DFT results

r2SCAN+rVV10 predicts that GeCl4 adsorbed on Si(100)-(2×1), with one H on each dimer atom (coverage 0.85 per nm², intact) (remark: at best metastable, as a reacted form is lower in r2SCAN+rVV10) has a minimum nonbonded Ge(ads)···H(surf) distance of 3.10 Å and a largest change in Ge-Cl bond length on adsorption of 0.006 Å.